According to r2SCAN, Ag1 Cu5 S4 in Pmmn has a Re(ε) at 633 nm of 2.7 and an Im(ε) at 633 nm of 1.9.
According to r2SCAN, Cd7 Sc1 in Cmcm has a Re(ε) at 633 nm of -11 and an Im(ε) at 633 nm of 27.